compound	symmetry	system	theory	volume [Å³ per atom]
InAlO<sub>3</sub>	No. 221	-	r²SCAN	10
C<sub>11</sub>Si	No. 8	-	r²SCAN	6
TiHfO4	F-43m	+1% biaxial strain in the (001) plane	r²SCAN	27
Cs<sub>6</sub>CoZnCl<sub>10</sub>	No. 121	at 3 GPa	MACE-MPA-0 (machine-learned potential)	31
Cu<sub>2</sub>AlGaO<sub>4</sub>	No. 44	-0.5% (001) biaxial strain	GGA-PBEsol	10
HfZr<sub>2</sub>O<sub>6</sub>	No. 71	-	MACE-MPA-0 (machine-learned potential)	11
Ga<sub>2</sub>PAs	No. 156	-	GFN1-xTB (tight binding)	23
wurtzite GaSb	No. 186	-1% (10-10) biaxial strain	r²SCAN	28